Calculations on the solution-phase reaction H2O2 + GeH2(OH)(GeH3) → H2O + GeH(OH)2(GeH3) (solvent: water) (1 M undissociated species in pure water, implicit solvent only) with r²SCAN-D4/SMD//B3LYP-D4 (remark: checked against only a few measurements) yield a Gibbs free energy of reaction at 25 °C of -375.7 kJ/mol.

Calculations on the reaction Ti(N(CH3)2)4(g) + 2 Al(CH3)2Cl(g) → TiAl(s) + Al(CH3)Cl2(g) + 1/2 HN(CH3)2(g) + 7/2 CH3NCH2(g) + 3 CH4(g) with ωB97M-V with measured sublimation enthalpies and rev-vdW-DF2's formation energy of the solid (remark: this method missed its lab check) yield a 298 K reaction enthalpy of 2.51 eV.

With B2GP-PLYP-D3(BJ)//ωB97X-D3(BJ), we obtain for the gas-phase dissociative ionization e⁻ + SiH2Cl → SiH2 + Cl⁺ + 2 e⁻ (remark: not checked against measurements) a thermodynamic threshold (T = 0 K) of 16.60 eV.

With LC-ωPBE-D3(BJ)/SMD//B3LYP-D4, we obtain for Si-H bond cleavage in SiH(SiH3)2-H (Si cluster model) by aqueous H3PO4 (direct reaction in 1 M etchant without forming an adduct, 3 extra explicit solvent waters) (remark: this method missed its lab check; the change with temperature is unreliable) a decadic logarithm of the Eyring–Polanyi rate per bond in s⁻¹ at 80 °C with etchant at 1 mol dm⁻³ of -5.0 and a decadic logarithm of the Eyring–Polanyi rate per bond in s⁻¹ at 160 °C with etchant at 1 mol dm⁻³ of -3.4.

With r²SCAN-D4/SMD//B3LYP-D4, we obtain for the cleavage of the Ge–Si bond by HF in water for the Ge(GeH3)2(OH)-SiH3 cluster model of SiGe (direct reaction in 1 M etchant without forming an adduct, 3 extra explicit solvent waters) (remark: this method missed its lab check; the change with temperature is unreliable; ωB97M-V's barriers for Ge and SiGe are far above those from measured etch rates) a decadic logarithm of the Eyring–Polanyi rate per bond in s⁻¹ at 80 °C with etchant at 1 mol dm⁻³ of -10.3.

With r²SCAN, we obtain for a Ga atom (with a share of the trapped electrons; neighbours O at 1.91, 1.93 and 2.07 Å; nearest metal Ga at 2.58 Å; 1.48 Å from the defect) at an O vacancy (charge 0; the missing O was bonded to 3 Ga; nearest metals Ga at 1.5 Å, Ga at 1.7 Å, Ga at 2.2 Å, Ga at 3.3 Å and Ga at 3.5 Å) in glassy Ga2O3 (remark: such values missed their lab check; a learned potential made the glass) a ⁷¹Ga quadrupolar coupling constant C_Q of -29.2 MHz and an asymmetry parameter η of the electric field gradient tensor of 0.77.

With r²SCAN+rVV10, we obtain for Co2(CO)8 adsorbed on the hydroxylated (0001) surface of α-Al2O3, with 15.3 bridging OH groups per nm² (molecularly adsorbed at 0.73 per nm²) a deformation energy of the surface of 0.01 eV, an adsorbate distortion energy of 0.02 eV, an interaction energy between the distorted adsorbate and distorted surface of -0.61 eV and a nonlocal dispersion contribution to the adsorption energy of -0.41 eV.

With r²SCAN+rVV10, we obtain for a top Co atom (originally bonded to 5 O) carrying 2 HCOO (the surface has 2 H on its O atoms) on bare CoO(100) (1.42 nm² cell) (remark: a structure isn't fully relaxed) a Bader charge q of the cobalt atom of 1.23 e, a combined Bader charge of the ligands of -1.50 e, an outward movement of the Co atom of 0.83 Å, a shortest bond length between the Co atom and the surface of 1.91 Å and a N_b(Co–surface), remaining of 2.